ZnInGaO<sub>4</sub> (space group R3m), Fe on the Zn site, ordered cell, q = +1, 5 unpaired spins, no phonon-electron scattering, n<sub>def</sub> = 1e20 cm⁻³, isotropic average by PBEsol (partly with r2SCAN force constants) + T-matrix and Boltzmann transport (remark: the same calculation in r2SCAN missed its lab check on dopants that give free carriers; the defect's scattering is probably a little low; leaves out scattering by the defect's spin or reorientation; the real, disordered material conducts heat much less well; probably a little high, from the phonon mesh) → κ<sub>L</sub> reduction at room temperature 3.9 %, defect contribution to the thermal resistivity at room temperature 1.7 m K/kW
wurtzite AlN, vanadium on the Al site, charge state +2, free-carrier scattering neglected, defect concentration 1 × 10²⁰ cm⁻³, directionally averaged by PBEsol (partly with r2SCAN force constants) + T-matrix and Boltzmann transport (remark: the same calculation in r2SCAN missed its lab check on dopants that give free carriers; the defect's scattering is probably a little low) → κ<sub>L</sub> reduction at room temperature 38 %, defect contribution to the thermal resistivity at room temperature 2.0 m K/kW
3C-SiC (space group F-43m), Cl on C's site, charge +3, no free-carrier scattering, 1e20 defects/cm³ by HSE06 (partly with r2SCAN force constants) + T-matrix and Boltzmann transport (remark: the same calculation in r2SCAN missed its lab check on dopants that give free carriers; the defect's scattering is probably a little low; may not be converged in the phonon mesh; from a small supercell, whose images affect the defect strongly) → κ<sub>L</sub> reduction at room temperature 51 %, defect contribution to the thermal resistivity at room temperature 1.9 m K/kW
zinc-blende AlAs (space group F-43m), Se on As's site, charge +1, no free-carrier scattering, 1e20 defects/cm³ by PBEsol (partly with r2SCAN force constants) + T-matrix and Boltzmann transport (remark: the same calculation in r2SCAN missed its lab check on dopants that give free carriers; the defect's scattering is probably a little low; the change in the bonds probably reaches beyond the atoms calculated) → κ<sub>L</sub> reduction at room temperature 8.4 %, defect contribution to the thermal resistivity at room temperature 1.3 m K/kW